Simulation summary

According to DFT-r2SCAN, Mg4CuGa [I422] (+2.4% equibiaxial strain in (110), other strain components zero) (remark: doubtful) has an E(ε) − E(0) of 8.245 meV atom⁻¹.

At the BEEF-vdW level, InGa2 [I4/mmm] (+3% equibiaxial strain in (001), other strain components zero) (remark: doubtful: the k-mesh, or the interpolation on it, may be too coarse) shows an E(ε) − E(0) of 7.757 meV atom⁻¹ and an average in-plane stress (σxx + σyy)/2 (tensile > 0) of 1.849 GPa.

According to BLYP, Si3As4 [P-43m] (ε_[111] = -4.5%, uniaxial) has an E(ε) − E(0) of 15.17 meV atom⁻¹ and a uniaxial stress (tension positive) of -4.469 GPa.

According to DFT-r2SCAN, Cd5SSeTe3 [Cm] (+4.5% biaxial strain in the (001) plane) (remark: doubtful: two programs disagree under PBEsol) has an E(ε) − E(0) of 16.10 meV atom⁻¹.

According to MACE-MPA-0 (machine-learned potential), orthorhombic BaCu2Se2 (+2.4% isotropic strain within the (001) plane) has an E(ε) − E(0) of 6.508 meV atom⁻¹ and an average in-plane stress (σxx + σyy)/2 (tensile > 0) of 1.838 GPa.

At the MACE-MPA-0 (machine-learned potential) level, RuAg2Cu3 [P3m1] (+1.2% isotropic strain within the (0001) plane) shows an E(ε) − E(0) of 3.301 meV atom⁻¹ and an average in-plane stress (σxx + σyy)/2 (tensile > 0) of 2.950 GPa.

At the SevenNet-l3i5 (machine-learned potential) level, Cu2ZnGaTe4 [I-4] (uniaxially strained by +1% along [100], zero transverse strain) shows an E(ε) − E(0) of 0.638 meV atom⁻¹ and a uniaxial stress (tension positive) of 0.726 GPa.

At the PET-MAD-S 1.6 (machine-learned potential) level, CsLiZrF6 [P312] (-1.5% isotropic strain within the (0001) plane) shows an E(ε) − E(0) of 1.357 meV atom⁻¹ and an average in-plane stress (σxx + σyy)/2 (tensile > 0) of -0.776 GPa.

At the DFT-r2SCAN level, pyrite-type platinum dioxide (+2.4% isotropic strain within the (111) plane) shows an E(ε) − E(0) of 18.38 meV atom⁻¹ and an average in-plane stress (σxx + σyy)/2 (tensile > 0) of 12.05 GPa.

According to PET-OMat-S (machine-learned potential), Co2AuSn [P4/mmm] (-1% isotropic strain within the (100) plane) has an E(ε) − E(0) of 2.228 meV atom⁻¹ and an average in-plane stress (σxx + σyy)/2 (tensile > 0) of -2.513 GPa.

According to DFT-PBEsol, SiC2N4 [Pn-3m] (+3% equibiaxial strain in (001), other strain components zero) has an E(ε) − E(0) of 22.54 meV atom⁻¹ and an average in-plane stress (σxx + σyy)/2 (tensile > 0) of 5.843 GPa.

According to rVV10, C10H10Cl2CdN6O2 [P-1] (+2.4% equibiaxial strain in (001), other strain components zero) has an E(ε) − E(0) of 1.507 meV atom⁻¹ and an average in-plane stress (σxx + σyy)/2 (tensile > 0) of 0.883 GPa.

According to DFT-r2SCAN, NaInHfF6 [P312] (+2% isotropic strain within the (10-10) plane) has an E(ε) − E(0) of 0.543 meV atom⁻¹ and an average in-plane stress (σxx + σyy)/2 (tensile > 0) of 0.511 GPa.

At the DFT-r2SCAN level, TiHf2VO8 [C222] (-2% isotropic strain within the (100) plane) (remark: doubtful) shows an E(ε) − E(0) of 4.353 meV atom⁻¹.

At the PET-MAD-S 1.6 (machine-learned potential) level, PdPbI6 [R-3m] (+1.5% biaxial strain in the (0001) plane) shows an E(ε) − E(0) of 1.055 meV atom⁻¹ and an average in-plane stress (σxx + σyy)/2 (tensile > 0) of 0.262 GPa.

At the DFT-PBEsol level, K3NaNb4O12 [Im-3m] (-3.6% equibiaxial strain in (111), other strain components zero) shows an E(ε) − E(0) of 50.22 meV atom⁻¹ and an average in-plane stress (σxx + σyy)/2 (tensile > 0) of -18.76 GPa.